Computed values

According to LDA, Mg6TiO8 [Fm-3m, no. 225] has a lowest zone-centre optic mode frequency (negative when imaginary) of 197.7 cm⁻¹, an orientationally averaged electronic relative permittivity εr,∞ of 3.553, a n∞ (orientational average) of 1.885 and a ne − no of 0.000.

At the optPBE-vdW level, Ta2NbWCu2 [Cmmm] (on the lattice of Ta2NbWRu2) shows a density of states N(E) averaged over approximately EF ± 0.2 eV of 0.617 states/eV per atom.

According to HSE06, Hf6CNO [P312, no. 149] has an E_f of -1.23 eV/atom.

According to r2SCAN, BeZn3Te4 [I-42m, no. 121] (+1% (001) biaxial strain) has a ΔE vs. the undeformed cell of 1.278 meV per atom and an avg. in-plane stress (+ = tension) of 0.748 GPa.